{"compound": "RbNbI4Cl2", "space_group": "P-1", "method": "DFT (LDA)", "remark": "doubtful: the cell and its end members may not have kept one structure", "RbNbCl6–RbNbI6 mixing energy (R-3 endmembers as reference) [meV atom⁻¹]": 0.587}
{"compound": "Cl4 I2 Nb1 Rb1", "space_group": "P-1", "method": "DFT (r2SCAN)", "remark": "doubtful: the cell and its end members may not have kept one structure", "RbNbCl6–RbNbI6 mixing energy (R-3 endmembers as reference) [meV atom⁻¹]": 11.58}